formula, case, method, remark, longitudinal interatomic force constant (Cartesian IFC) of the bond [eV/Å²], weight of the assigned motion in the band [%]
"NH₂/H-terminated AlN(10-10) (one NH₂ on each surface Al, one H on each surface N)", "band of the C-C stretch of CH3 bonded to C (mixed with the rock of CH3 bonded to C; the higher in wavenumber of 2 such; 2 modes per cell) at the reacting site after the step N-H* + Hf(NEtMe)4 → N-Hf(NEtMe)3* + HNEtMe, lateral cell size 0.9 nm²", r²SCAN+rVV10, noisy force constants; the product may have lower forms, 16.7, 37